Calculated properties

crystal & system & method & remark & Hf 4f core-electron binding energy shift (ΔCEBE) relative to the pristine lattice [eV] \\
\hline
baddeleyite-type hafnium oxide & Au interstitial, charge +3, atom: Hf with 7 O at 2.01 to 2.28 Å and 1 Au at 2.64 Å, 2.6 Å from the defect & HSE06 ΔSCF on r2SCAN geometries & such values missed their lab check, which had only other elements; the frozen core may make Hf's shifts 10 to 20% too large & 0.79 \\